First-principles data

At the rev-vdW-DF2//r²SCAN+rVV10 level, the reaction [C2H3O2]* + MoOF4 → F* + [C2H3O2]MoOF3* at a full inhibitor layer of acetic acid (bound by AcOH → C2H3O2* + ½ H2; 7.4 per nm²) on bare W(110) (1.48 nm² cell) (remark: not checked against measurements; a higher saddle may lie on the way; from a constrained structure, not a true saddle) shows an energy of the transition state with respect to the separated reactants of 1.29 eV.